DFT results

melt-quenched amorphous InGaZnO4 (quench rate 270 K/ps), O atom (neighbours Zn at 1.99 Å (which has 4 O), In at 2.13 Å (5 O), In at 2.29 Å (5 O), In at 2.37 Å (6 O)), defect-free, quenched sample 3, 1 eV broadening, energy scale calibrated to ZnO's measured peak by r2SCAN with a full core hole (remark: not checked against measurements; a learned potential made the glass) => O K-edge XAS peak cross-section (1st of 4 peaks) 0.90 Mb, maximum cross-section σ_max of O K-edge absorption peak 2 of 4 0.91 Mb, oxygen K-edge X-ray absorption cross section at peak 3 of 4 0.92 Mb, absolute height of the 4th of 4 oxygen K-edge XAS peaks 0.33 Mb
SiO2(101) (α-cristobalite, OSiMe3: 2.4 nm⁻², OH: 2.4 nm⁻²), C atom (in C5H2F6O2; bonded to 2 C and O) of reacted hexafluoroacetylacetone (enol) (turned into C6H5F6O2 (with CH3 from the slab, on Si)), coverage 0.61 per nm² by r2SCAN+rVV10 (remark: one of several forms of this termination; other products may be lower) => shortest C–C bond length 1.34 Å, largest bond length d(C–C) 1.51 Å, C–O bond length 1.34 Å, perpendicular height above the outermost heavy atom of the adsorbate-free substrate 1.9 Å